First-principles data

## monoclinic Ba3Ga4Si2 (barium gallium silicide) (C2/m), (110) slab, 12.1 Å thick film
r²SCAN results
electron work function: 3.13 eV

## trigonal La-Rh-Co compound La6RhCo2 (P-31m), (11-20) slab, 13.9 Å thick film
r²SCAN+rVV10 results
electron work function: 2.68 eV

## Sc-Hf-Zn compound Sc5HfZn6, (010) thin film, ~14 Å thick ({110} of the parent cubic lattice), outermost Sc replaced by Y
HSEsol results
electron work function: 3.27 eV

## rhombohedral Ba-Ni-Cu compound BaNiCu2 (R-3m), (11-20) slab, 8.3 Å thick film
HSE06 results
remark: doubtful
electron work function: 2.72 eV